[HSE12s] GaIr2YSi [P4/nmm, No. 129], (100) facet, 4.1 Å thick: calculated electronic band gap = 0.00 eV
[rVV10] NiRe2O8 (nickel perrhenate) [P-3m1, No. 164], freestanding sheet, 2-layer: CBM depth below vacuum = 6.13 eV
[DFT-PBEsol] Cd2Au4Ca [I4/mmm, No. 139], (100) facet, 10.6 Å thick (remark: doubtful): D(E) averaged from about 0.2 eV below to about 0.2 eV above EF = 0.381 states/eV per atom
[PET-OMat-S (machine-learned potential)] CoAl4NiPt4 [Amm2, No. 38] (remark: doubtful: the cell and its end members may not have kept one structure): mixing enthalpy with respect to Cmmm Pt4NiAl5 and Cmmm Pt4NiCo5 = -34.38 meV atom⁻¹
[DFT-PBEsol] ordered In0.75Ga0.25As0.5Sb0.5 [C2/m, No. 12]: D(E) averaged from about 0.2 eV below to about 0.2 eV above EF = 0.472 states/eV per atom
[mBEEF] ordered TlBr0.8I0.2 [C2/m, No. 12], (100) facet, 13.5 Å thick: calculated electronic band gap = 2.93 eV
[HSE12] AuHf4GeN2 [P-6m2, No. 187], neutral Au vacancy defect, cell size N_atoms = 32: D(E) averaged from about 0.4 eV below to about 0.4 eV above EF = 0.312 states/eV per atom
[r2SCAN-L] Sn3Pd2IrLa3 [P-62m, No. 189], neutral Pd on the La site, cell size N_atoms = 27: D(E) averaged from about 0.4 eV below to about 0.4 eV above EF = 0.534 states/eV per atom
[DFT-r2SCAN] RuNbP [Pnma, No. 62], (001) facet, 7.1 Å thick: surface energy = 2.70 J m-2
[HSEsol] MoTi2ZrN2 [P2/m, No. 10], N-site C (next to 4 Ti and 2 Zr), 1 out of 8: D(E) averaged from about 0.4 eV below to about 0.4 eV above EF = 0.314 states/eV per atom
[DFT-HSE06] AgPdZrMg [F-43m, No. 216], (110) facet, 9.3 Å thick (remark: doubtful: it includes the strain energy of another functional's geometry): surface energy = 1.23 J m-2
[rVV10] BiScSb2Se6 [Cm, No. 8], freestanding sheet, layer count 1 (remark: doubtful): CBM depth below vacuum = 4.62 eV
[MACE-MPA-0 (machine-learned potential)] Fe5Sb4 [I4/m, No. 87], neutral Sb vacancy defect, 27-site supercell, μ_Fe at the Fe-rich limit: formation energy E_f = 1.86 eV
[rev-vdW-DF2] RuIr2TaSi2 [I4mm, No. 107]: cell volume per atom = 13.9 Å³ per atom
[revTPSS] ordered Nb2WSi0.5Ge1.5 [Amm2, No. 38]: D(E) averaged from about 0.4 eV below to about 0.4 eV above EF = 0.612 states/eV per atom
[DFT-r2SCAN] Cs2SiH2F4 [C2/m, No. 12], (010) facet, 11.8 Å thick: ionization energy = 5.80 eV